Compound & Symmetry & Case & Theory & Calculated smallest direct gap [eV] \\
\hline
YSc$_2$InN$_4$ & No. 139 & -0.8% uniaxial strain along [110] & DFT-PBEsol & 0.611 \\